formula  case  theory  remark  out-of-plane IR intensity per cell [km/mol]
(101) surface of α-cristobalite SiO$_2$ with 4.9 Q³ silanols/nm²  band of the antisymmetric C-H stretch of CH3 bonded to Si (6 modes per cell) at the reacting site before the step O-SiMe3* + SiH2Cl2 → O-SiH2Cl* + SiMe3Cl (earlier: SiMe3(NMe2) binds at O-H and loses NMe2 as HNMe2), cell covering 1.6 square nanometres  rev-vdW-DF2  not checked against measurements  14